Compound	Symmetry	Functional	Result
La₆LuScO₂	Fm-3m, no. 225	HISS+SOC	DOS within ~0.2 eV of EF 0.652 states/eV per atom
YScSn₂	Amm2, no. 38	DFT-LDA	DOS within ~0.2 eV of EF 0.576 states/eV per atom; mean magnitude of the group velocity on the Fermi surface 4.286 10⁵ m/s
CaMg₅P₄	P-3m1, no. 164	HSE06 hybrid DFT	calculated minimum direct band gap 2.800 eV; harmonic average of the effective mass of holes over crystal directions 0.332 m₀
BAl5N4P2	P3m1	DFT (PBEsol)	DOS within ~0.4 eV of EF 0.095 states/eV per atom